At the r²SCAN+rVV10 level, CoCuC$_8$N$_{12}$ [Cmmm, No. 65] (remark: not the ground state; doubtful: the cell and its end members may not have kept one structure) shows a mixing enthalpy with respect to P42/mnm CuC$_4$N$_6$ and P42/mnm CoC$_4$N$_6$ of 8.048 meV per atom.